Calculated properties

Task: estimate the DFT (PBEsol) result for ZrSiSe (P4/nmm).
Answer: shear modulus (VRH average) 82.03 GPa, isotropic Young's modulus in the Voigt–Reuss–Hill (VRH) scheme 200.1 GPa, elastic stiffness constant C<sub>11</sub> 237.3 GPa, elastic stiffness constant C<sub>12</sub> 72.37 GPa, elastic stiffness constant C<sub>13</sub> 80.98 GPa and elastic stiffness constant C<sub>33</sub> 149.0 GPa

Task: estimate the MEAM (force field) result for CoCu (Imma).
Answer: shear modulus (VRH average) 70.80 GPa, isotropic Young's modulus in the Voigt–Reuss–Hill (VRH) scheme 187.8 GPa, maximum zone-centre vibrational frequency of the computational cell 239.8 cm⁻¹, energy relative to the R-3m ordering 30.62 meV/atom, Poisson's ratio (Voigt–Reuss–Hill average) 0.326 and v<sub>L</sub> (polycrystal) 5.606 km s⁻¹